We ran r2SCAN on monoclinic Ca2LiIO6 (P21/c) and found that its electron band mass is 1.00 m_e. We ran r2SCAN on Y2Ga3Al3(BO3)8 (P1) and found that its electron band mass is 2.10 m_e. We ran r2SCAN+rVV10 on orthorhombic LiYUSe4 (lithium yttrium uranium selenide) (Imma) and found that its electron band mass is 4.70 m_e. When tetragonal CdK2GeSe4 (I-42m) is calculated with r2SCAN+rVV10, the electron band mass is 0.49 m_e.